Calculated properties

Calculations on a Ta atom (bonded to 6 O at 1.87 to 2.18 Å; bonded to the added O; 3.2 Å into the amorphous Ta2O5 from the electrode's outer plane) at interstitial O (1.8 Å into the amorphous Ta2O5 from the electrode's outer plane) in a stack of amorphous Ta2O5 between TiN(001) electrodes with 5.2 more O per nm² with r2SCAN (remark: one small model of the interface; includes a wider rearrangement of the stack) yield a Bader atomic charge Q_B(Ta) in the electronic ground state of 3.03 e and an increase in electron population on the core-hole atom from states within about 1 eV of the Fermi energy of 0.37.